Calculated properties

Task: estimate the HSE06 result for a Ta substitutional on Ca (Ta(Ca)) (site 3 of 3) in ordered Sr0.25Ca0.75Cu (#156) (1 in 12).
Answer: mean density of states in a window of roughly ±0.4 eV centred on EF 0.557 states/eV per atom

Q: What does r²SCAN give for a Ge substitutional on Al (Ge(Al)) (site 1 of 2) in gallium aluminum arsenide (Ga2AlAs3) (#146) (1 in 8)?
A: The lattice parameter a is 6.946 Å, the unit-cell edge length c is 19.77 Å, the average of the 4 shortest interatomic distances from the doping site is 2.505 Å and the volume change per atom is 0.688 %.

Q: What does vdW-DF-cx give for Sc4CNSe2 (#10)?
A: The calculated VBM–CBM gap is 0.00 eV.

Task: estimate the PBEsol result for a (010)-oriented Cs2WO2F4 surface (#12) (12.3 Å film).
Answer: E_vac − E_CBM 3.33 eV

Task: estimate the SevenNet-0 (machine-learned potential) result for a neutral Ca-on-Ga antisite defect (Ca(Ga)) (4-fold site) in Ca-Ir-Ga-Sn compound Ca2Ir4Ga3Sn (#115) (30-atom cell, from the pure elements).
Answer: formation enthalpy -0.23 eV

Task: estimate the HSE06 result for the (100) surface plane of potassium calcium arsenide (KCaAs) (#129) (12.7 Å film).
Answer: ionization energy 3.81 eV

Task: estimate the HSE06+D3(BJ) result for a freestanding sheet of ordered HfSe0.5Te1.5 (#6) (1 layer).
Answer: ionization energy 4.99 eV

Task: estimate the HSE06 result for a neutral Ir monovacancy (V(Ir)) in Ba-Ir compound BaIr2 (#212) (24-atom cell) (remark: doubtful: the cell's symmetry or starting geometry may have kept it from a lower structure).
Answer: mean density of states in a window of roughly ±0.4 eV centred on EF 0.531 states/eV per atom